DFT results

| formula | symmetry | case | method | remark | result | experimental value |
|---|---|---|---|---|---|---|
| Ag2CdP2S6 | - | neutral P_Ag center in a sheet, 33-atom cell, from the pure elements | vdW-DF2 | doubtful: it includes the strain energy of another functional's geometry | energy of formation 2.1 eV | - |
| aluminum antimonide (AlSb) | P42/mnm | (101) facet, 11.3 Å film | HISS+SOC | - | electron affinity χ 3.9 eV | AlSb (cubic, F-43m): electron affinity = 3.6 eV |
| PbP2O6 | P21/c | neutral P vacancy (site 1 of 4), 72-atom cell | r2SCAN+rVV10 | - | computed energy separation between the highest filled and lowest empty states 1.354 eV | - |
| VIrRh2 | P4/mmm | neutral C_i center, 32-atom cell | HSE | - | average DOS within approximately ±0.4 eV of the Fermi level 0.445 states/eV per atom | - |
| ytterbium oxybromide (YbOBr) | P4/nmm | freestanding sheet, 1 layer | r2SCAN+D4 | - | work function 7.1 eV | - |
| In3Al3P4Sb2 | P1 | - | SOGGA11-X | - | computed widest band gap in the vicinity of the Fermi level 2.366 eV; computed energy separation between the highest filled and lowest empty states 2.366 eV | - |
| Y8SbTe4Se3 | R-3m | Br substituting for Te (site 1 of 2), 1 in 8 | HSE | - | average DOS within approximately ±0.4 eV of the Fermi level 0.385 states/eV per atom | - |
| Mn3Fe9Co2Ni | Cm | - | GGA-PBEsol | doubtful | density ρ 9.212 g/cm3; average nearest-neighbor distance 2.401 Å; unit-cell edge length a 4.199 Å; unit-cell parameter b 7.272 Å; c-axis length 10.06 Å; cell angle beta (conventional cell) 98.00 ° | - |
| Y4Hf2As3P3 | Cm | - | BEEF-vdW | - | formation energy per atom -1.4 eV atom⁻¹ | - |
| La2Co3Ir3Rh4 | Imm2 | - | GGA-PBEsol | - | formation energy per atom -0.2 eV atom⁻¹ | - |
| delafossite LaCuO2 | R-3m | P substituting for Cu, 1 in 8 | HSE | - | substitution energy E_sub 0.1 eV | - |
| Rb2YScS4 | P-3m1 | - | r²SCAN | - | harmonic average of the effective mass of holes over crystal directions 0.680 mₑ | - |
| Ba4GeP | P4/mmm | neutral V_Ba center, 24-atom cell | WC | doubtful: the average over energy may be far from the value at the Fermi level itself, and can even change the other way | average DOS within approximately ±0.4 eV of the Fermi level 0.714 states/eV per atom | - |
| potassium μ-oxo-bis(pentachlororuthenate(IV)) (K4Ru2OCl10) | I4/mmm | Ca_K center (12-fold site), 25% Ca | HISS | - | net magnetic moment of the simulation cell (spin only) 1 Bohr magnetons; largest single-site spin moment (m_max) 0.955 Bohr magnetons | - |
| BiSbGeO5 | Cm | - | MACE-MPA-0+D3(BJ) (machine-learned potential) | - | G_H 37.97 GPa; modulus of elasticity (Hill average) 94.23 GPa; largest normal-mode wavenumber at the simulation cell's Brillouin-zone center 771.6 1/cm; mixing energy relative to Bi2GeO5 and Sb2GeO5 in the Cmc21 structure -1.112 meV atom⁻¹; ν_H 0.241; longitudinal sound velocity v_l (polycrystalline) 4.018 km s⁻¹ | - |
| Ti7Nb3 | C2/m | (110) surface, 13.0 Å film | HSE | - | work function 3.9 eV | - |